Simulation summary

[PBEsol] GeInTe (space group R-3m): ΔHf = -0.16 eV atom⁻¹